Calculated properties

With r²SCAN+rVV10, we obtain for Cd2At3Br (Pmm2) a mh* along a of 0.37 m_e, a hole effective mass along [001] of 6.2 m_e and a hole effective mass along [010] of 10 m_e.
Calculations on CsTlAs (C2/m, monoclinic) with r²SCAN + SOC yield a spin splitting of the valence band of 0.00 meV, an α (VB spin splitting) of 0.00 eV Å, a SOC-induced conduction-band spin splitting of 0.00 meV and a SOC-induced spin-splitting parameter α (conduction band) of 0.00 eV Å.
With r²SCAN+rVV10, we obtain for C7H5NO5Sr (P-1, triclinic) a ΔEf of -0.88 eV/atom.
Calculations on Ta2NbB6 (P6/mmm) with r2SCAN yield a Ta 5d contribution to N(EF) in states per eV per Ta atom of 0.62, a Nb 4d contribution to N(EF) in states per eV per Nb atom of 0.88 and a B 2p contribution to N(EF) in states per eV per B atom of 0.13.
Calculations on Sc3AsSe2 (C2/m, monoclinic) with r2SCAN yield a L* value of 50, an a* coordinate in CIELAB color space of -1, a CIELAB yellow-blue coordinate b* of -13 and a CIELAB chroma C* of 13.
With r2SCAN, we obtain for Gd2CuSi3 (Fmmm, orthorhombic) a magnetization M of 0.00 μ_B/atom.
With HSE06, we obtain for Cs3YAc2O6 (C2/m, monoclinic) a calculated smallest direct band-gap energy Eg,dir of 3.84 eV, a calculated SOC-corrected band gap of 3.61 eV and a calculated SOC-corrected minimum direct gap of 3.61 eV.
Calculations on LiAgPuCl6 (P-31c, trigonal) with r²SCAN+rVV10 yield an energy above the convex hull of 4 meV/atom, a cohesive energy per atom of 3.63 eV/atom, a volumetric mass density of 4.36 g cm⁻³ and a formation enthalpy with spin-orbit coupling of -1.823 eV/atom.